Hf6Nb2Mn11 [P-6m2], double counting: fixed, bands: r2scan, kelvin: 600
functional: r2SCAN+DMFT at 600 K with a fixed double counting
magnetic-ion character at the poorer band edge in DMFT, set to 0 if gapless or if a wide band determines the gap: 0.00 %

Co2PdZn2 [No. 92]
functional: r2SCAN+DMFT at 600 K with a fixed double counting
magnetic-ion character at the poorer band edge in DMFT, set to 0 if gapless or if a wide band determines the gap: 0.00 %